First-principles data

compound, symmetry, case, theory, result
Li2BaTiO4, I-42m, -, rigid-ion Morse (force field), Voigt–Reuss–Hill shear modulus 29.52 GPa; VRH-averaged elastic modulus E 78.01 GPa; single-crystal elastic constant C11 125.9 GPa; single-crystal elastic constant C12 71.52 GPa; single-crystal elastic constant C13 40.66 GPa; single-crystal elastic constant C33 106.9 GPa
Na3HgF6, R3, at 12 GPa, PBEsol, lowest ω_opt(Γ) (< 0 if imaginary) 65.94 cm⁻¹